Computed values

crystal, symmetry, theory, result, experiment
tetragonal Ni5SiBi, #123, DFT-r2SCAN, width of hyperbolic range 0.00 eV; mean interband ε2 from 800 to 2500 nm 49, -
Rb3Sc3HfS8, R-3m, r²SCAN+rVV10 shifted to the HSE06 gap, calculated onset above band gap 0.89 eV; onset of direct absorption at 10 per μm 3.47 eV; direct absorption at 589 nm 0.00 per μm; efficiency of an ideal solar cell 0.5 μm thick by direct absorption 3.3 %, -
RbAu(IO3)4, C2, DFT-r2SCAN, electron effective mass 6.20 m_e, -
monoclinic K2Ce2CoO6, #12, r²SCAN+U shifted to the HSE06 gap, onset of direct absorption at 1 per μm 3.68 eV; calculated onset above band gap 0.18 eV; onset of direct absorption at 10 per μm 4.36 eV; direct absorption at 589 nm 0.00 per μm; efficiency of an ideal solar cell 0.5 μm thick by direct absorption 0.5 %, -
tetragonal MoRh3Zn2, #123, DFT-r2SCAN, colour CIELAB (L*) 83; colour CIELAB (a*) -1; colour CIELAB (b*) 5; colour CIELAB (C*) 5, -
Bi6O8F, R-3, DFT-r2SCAN, field gradient Vzz (Bi) -28.7 ×10²¹ V/m²; field gradient's asymmetry (Bi) 0.22; quadrupole coupling size (Bi) 293 MHz; highest NQR line (Bi) 48.6 MHz; field gradient Vzz (F) 0.04 ×10²¹ V/m²; field gradient's asymmetry (F) 0.00, -
CrSn(PO4)2, P21/m, r²SCAN+U, electron mass (along b) 0.41 m_e; electron mass (at 8° from [10−1]) 0.81 m_e; electron mass (at 29° from [101]) 0.95 m_e, -
hexagonal Ba3GaN3, #176, DFT-r2SCAN, hole mass (in the ab plane) 13 m_e; hole mass (along c) 0.46 m_e, -
orthorhombic CsPbPSe4, #62, r²SCAN+rVV10, energy above hull 0.0 meV/atom; cohesive energy 3.31 eV/atom; density 5.24 g/cm³; formation energy with spin-orbit coupling -0.668 eV/atom, "density 5.226 g/cm³ (orthorhombic, calculated from X-ray cell)"
triclinic CuSn(BO3)2, #2, DFT-r2SCAN, elastic constant (C11) 389 GPa; elastic constant (C12) 119 GPa; elastic constant (C13) 105 GPa; elastic constant (C22) 269 GPa; elastic constant (C23) 83.9 GPa; elastic constant (C33) 203 GPa, -
monoclinic Ba3Mg7Ag4, #12, DFT-r2SCAN, mean Bader basin volume (Ba) 30.0 Å³; mean Bader basin volume (Mg) 15.6 Å³; mean Bader basin volume (Ag) 46.3 Å³, -
monoclinic Ti8V2Fe, #12, DFT-r2SCAN, volume 16.4 Å³/atom, -
monoclinic ordered Rb0.4Na0.6H, #12, DFT-r2SCAN, distance to the next valence band 0.20 eV, -
orthorhombic InRh3O6, #65, DFT-r2SCAN, mean Bader basin volume (In) 12.0 Å³; mean Bader basin volume (Rh) 13.0 Å³; mean Bader basin volume (O) 10.3 Å³, -
monoclinic Yb2Co3O8, #5, r²SCAN+U, formation energy -2.03 eV/atom, -
LiZnP3O9, P212121, DFT-r2SCAN, electron effective mass 0.52 m_e, -
triclinic CaAg2F6, #2, r²SCAN+rVV10, cohesive energy 3.82 eV/atom; density 5.08 g/cm³, -
rhombohedral K3Er3ZrSe8, #166, r²SCAN+rVV10 shifted to the HSE06 gap, refractive index at 589 nm (across c) 2.73; refractive index at 589 nm (along c) 2.38, -
orthorhombic CsAgNpSe3, #63, r²SCAN+rVV10, mean Bader basin volume (Cs) 36.9 Å³; mean Bader basin volume (Ag) 20.6 Å³; mean Bader basin volume (Np) 20.2 Å³; mean Bader basin volume (Se) 33.8 Å³, -
FeNi, P-3m1, DFT-r2SCAN, nearest neighbours (Ni–Ni) 2.49 Å; nearest neighbours (Fe–Ni) 2.50 Å, -
tetragonal CaAg8Ga4, #139, DFT-r2SCAN, volume 17.8 Å³/atom, -
orthorhombic Ca2VO3, #71, r²SCAN+U, "electrons per atom (filled shells, V 3d) 3.5; band centre from the valence band top (filled shells, V 3d) -1.07 eV; electrons per atom (filled shells, O 2p) 5.3; band centre from the valence band top (filled shells, O 2p) -3.85 eV", -
orthorhombic Fe2Rh3Al, #65, DFT-r2SCAN, colour CIELAB (L*) 79; colour CIELAB (a*) 1; colour CIELAB (b*) 0.00; colour CIELAB (C*) 1, -
tetragonal Hf5NbIn2, #139, DFT-r2SCAN, colour CIELAB (L*) 79; colour CIELAB (a*) 2; colour CIELAB (b*) 5; colour CIELAB (C*) 5, -
orthorhombic SO2Cl2 (sulfuryl chloride), #43, r²SCAN+rVV10, formation energy -0.87 eV/atom, -
monoclinic Li2SnBr4, #12, r²SCAN with spin–orbit coupling, valence spin splitting 0.00 meV; valence spin splitting coefficient α 0.00 eV Å; conduction spin splitting 0.00 meV; conduction spin splitting coefficient α 0.00 eV Å, -
orthorhombic La2Mg4PdPt, #38, DFT-r2SCAN, states at the Fermi level per eV per atom of its element (La 5d) 1.03; states at the Fermi level per eV per atom of its element (La 4f) 0.11; states at the Fermi level per eV per atom of its element (Pd 4d) 0.098; states at the Fermi level per eV per atom of its element (Pt 5d) 0.13, -
tetragonal ordered InI0.8Cl0.2, #79, r²SCAN+rVV10, formation energy -0.57 eV/atom, -
monoclinic AgSbCl6, #12, DFT-r2SCAN, r2SCAN gap without the coupling 1.12 eV, -
rhombohedral K2TlRhBr6, #148, r²SCAN+rVV10, mean Bader charge (K) 0.87 e; mean Bader charge (Tl) 0.69 e; mean Bader charge (Rh) 0.73 e; mean Bader charge (Br) -0.53 e, -
monoclinic Na2Cu2TiSe4, #12, DFT-r2SCAN, magnetisation 0.008 T; spin polarisation at Fermi level 26 %, -
monoclinic Np(PO4)F, #12, DFT-r2SCAN, volume 14.0 Å³/atom, -